Computed values

crystal	case	method	remark	Rice-Wang change in the work of separation per solute atom (negative if embrittling) (solute on the CoSi fracture surface) [eV]	change in the work of separation per area (solute on the CoSi fracture surface) [J/m²]
Cl substituting for Si at the coincidence interface of B20 CoSi(001) with Ti(0001)	one solute atom per 1.15 nm², matched at 6:15 surface cells, rotated by 0°, Ti strained by 3.4% and -0.5%	r²SCAN	this method missed its lab check; an idealized interface, with no sites tried inside the Ti; the partner has distorted; a lower structure may exist; a lower, rearranged form isn't counted; the host has moments that may be an artifact; the interface was relaxed in a higher electronic state; the conductor would break within itself first	-1.37	-0.19